DFT results

Formula & Space group & Case & Functional & Result \\
\hline
ordered Ta$_{0.25}$Nb$_{0.75}$Mo & Pmmm, #47 & - & PBEsol & density of states within about 0.2 eV of the Fermi level 0.593 states/eV per atom; shear modulus (Hill average) 88.45 GPa; Young's modulus (Hill average) 235.9 GPa; Poisson's ratio (Hill average) 0.334; longitudinal speed of sound in a polycrystal 5.744 km/s; transverse speed of sound in a polycrystal 2.869 km/s \\
Ni$_2$LuSi$_2$ & I4/mmm, #139 & uniaxially strained by +1% along [100] & PBEsol & density of states within about 0.2 eV of the Fermi level 0.594 states/eV per atom; energy relative to the unstrained cell 0.775 meV/atom; uniaxial stress, positive in tension 1.889 GPa \\
ZrNi6Al & P4/mmm & -3% biaxial strain in the (110) plane & HSE06 & density of states within about 0.2 eV of the Fermi level 0.410 states/eV per atom; energy relative to the unstrained cell 22.83 meV/atom; mean in-plane stress, positive in tension -10.47 GPa \\
CoIrRuNb & Pmmm, #47 & biaxially strained by +1.6% in the (001) plane, cell otherwise fixed & r2SCAN+rVV10 & density of states within about 0.2 eV of the Fermi level 0.790 states/eV per atom; mean Fermi velocity 4.181 10⁵ m/s; energy relative to the unstrained cell 14.21 meV/atom; mean in-plane stress, positive in tension 9.980 GPa \\
MgRh2AgB & P4/mmm & - & AM05 & density of states within about 0.2 eV of the Fermi level 0.173 states/eV per atom \\
AlMoNbTi & P4mm, #99 & - & optB88-vdW & density of states within about 0.2 eV of the Fermi level 0.472 states/eV per atom; mean Fermi velocity 3.134 10⁵ m/s \\
Zn$_2$Ni$_3$Y & P6/mmm, #191 & fixed YNi$_3$Cu$_2$ cell & HISS & density of states within about 0.2 eV of the Fermi level 0.375 states/eV per atom; largest spin moment on one atom 0.020 μB \\
Ga$_2$Cu$_2$Y & I4/mmm, #139 & - & PBEsol & density of states within about 0.2 eV of the Fermi level 0.457 states/eV per atom; shear modulus (Hill average) 40.98 GPa; Young's modulus (Hill average) 108.8 GPa; elastic constant C11 159.3 GPa; elastic constant C12 60.21 GPa; elastic constant C13 94.16 GPa \\